{"compound": "LiAl2F7", "space_group": "C2/c", "system": "temperature: 300, grain: 20", "method": "r²SCAN", "largest principal value of the r2SCAN BTE lattice thermal conductivity tensor at 300 K [W m⁻¹ K⁻¹]": 6.09, "average lattice thermal conductivity κL at 300 K without isotope scattering (Boltzmann transport equation, r2SCAN) [W m⁻¹ K⁻¹]": 3.91, "Γ_4ph/Γ_total of heat-carrying phonons at 300 K (r2SCAN, BTE) [%]": 17.4, "phonon MFP at 50% of cumulative κL at 300 K from the Boltzmann transport equation with r2SCAN [nm]": 7.1, "BTE-calculated LTC along the a axis at 300 K using r2SCAN [W m⁻¹ K⁻¹]": 1.73, "lattice thermal cond. κ_latt ∥ b (T = 300 K, r2SCAN, Boltzmann eq.) [W m⁻¹ K⁻¹]": 3.93}
{"compound": "Lu2Sc4SiS5", "space_group": "Cm", "method": "r²SCAN", "calculated band gap Eg [eV]": 0.00}
{"compound": "Ba4HfTi3O12", "space_group": "R3m", "method": "r²SCAN", "electronic dielectric constant": 5.31, "lowest optical phonon frequency ω_opt(Γ) [cm⁻¹]": 48, "maximum phonon frequency ω_max at Γ (with NAC) [cm⁻¹]": 795, "average frequency of the IR-active modes [cm⁻¹]": 49}
{"compound": "CaMg2P2", "space_group": "P-3m1, trigonal", "system": "temperature: 300", "method": "Boltzmann equation in PET-MAD, on a structure that the potential relaxed and DFT didn't", "relative coherence contribution to the lattice thermal conductivity at 300 K (BTE, machine-learned potential) [%]": 1.34, "four-phonon scattering fraction for heat-carrying phonons at 300 K (BTE, MLIP) [%]": 6.4, "mean free path above which phonons carry half of the heat at 300 K (Boltzmann transport, machine-learned potential) [nm]": 30.5, "300 K lattice thermal conductivity (LTC) along a from the Peierls–Boltzmann equation using a machine-learned potential [W m⁻¹ K⁻¹]": 8.56, "phononic thermal conductivity κph parallel to the crystallographic b axis at 300 K from the BTE with a machine learning potential (MLP) [W m⁻¹ K⁻¹]": 8.56, "c-axis phonon thermal conductivity κph at T = 300 K (Boltzmann transport equation, MLFF) [W m⁻¹ K⁻¹]": 7.01}